Sr2Ru7O18 (P-1), (1-11) surface, ending in 2 O (out of SrO6) over half a plane of Ru, half a plane of Ru, SrO4 (out of SrO6) and 3 O
functional: r²SCAN
half the trace of the surface stress tensor (tensile positive): 0.3 N/m

orthorhombic Pd3Be (001) surface (Cmcm, orthorhombic), Pd termination above PdBe
functional: r²SCAN
half the trace of the surface stress tensor (tensile positive): 1.5 N/m

orthorhombic ordered Mg0.25Zn0.75O (110) surface (Pmn2_1, orthorhombic), ZnO termination above ZnO, ZnO and MgO
functional: r²SCAN
half the trace of the surface stress tensor (tensile positive): -1.0 N/m

Z phase (CrNbN), (001)-oriented surface, N termination above Nb
functional: r²SCAN
half the trace of the surface stress tensor (tensile positive): 5.0 N/m

Sr3Fe2O5 (Cmmm), (110) surface, ending in half a plane of Sr over O, Sr and O
functional: r2SCAN+U
half the trace of the surface stress tensor (tensile positive): 1.1 N/m

monoclinic Ba7In2Se6F8 (001) surface (C2/m, monoclinic), a half layer of BaF2 termination above Ba
functional: r²SCAN
half the trace of the surface stress tensor (tensile positive): 0.6 N/m

NbSn2 (Fddd), (011) surface, ending in Sn over Nb, Sn, Sn and Nb
functional: r²SCAN
half the trace of the surface stress tensor (tensile positive): 1.3 N/m

hexagonal Ca2PdAl3 (0001) surface (P6_3/mmc, hexagonal), a half layer of Pd termination above Ca
functional: r²SCAN
half the trace of the surface stress tensor (tensile positive): 0.8 N/m